Computed values

We ran rev-vdW-DF2//r2SCAN+rVV10 on the reaction SnCl3* + H* → SnCl2* + HCl(g) (elimination from an adsorbed fragment; the group's Cl leaves with the other site's H) at the two atoms of one dimer (Ge-SnCl3 and Ge-H) on otherwise H-terminated Ge(001)-(2×1) (cell cross-section 2.56 nm² parallel to the surface) (remark: not checked against measurements; no saddle was found; the path's product lies well above the lowest; the surface rearranged as it relaxed) and found that its energy barrier is 1.66 eV.